DFT results

Formula, Case, Theory, Remark, Result
polar orthorhombic (Pca21) Hf₀.₅Zr₀.₅O₂ with Yb on 6.25% of the cation sites and compensating vacancies on 1.56% of the O sites, "fully relaxed, single Hf₁₅Zr₁₅Yb₂O₆₃ SQS", LDA, not checked against measurements, mean electronic dielectric constant 5.25
the reaction TiF4* + AlI3* → AlFI3* + TiF3* on Al-terminated γ-TiAl(110), -, harmonic transition-state theory on RPBE//rev-vdW-DF2, may include the slab's own magnetism; a reactant or product has no intact minimum, "log10 k_b (s⁻¹ per site, unit coverages) at 300 °C -1.0"
CHCHCCC adsorbed on Ni/Si-terminated NiSi(111), -, r2SCAN+rVV10//rev-vdW-DF2, the same calculation in rev-vdW-DF2 missed its lab check, E_form using CH₄ gas and H₂ gas as references 7.60 eV
gas-phase reaction Hf(CH3O)(MeCp)2(CH3) → Hf(CH3O)(MeCp)2 + CH3, -, PBE0-D3(BJ), not checked against measurements, reaction enthalpy at 298 K 263.6 kJ mol⁻¹; entropy of reaction at 298 K and 1 bar 170 J/(mol K)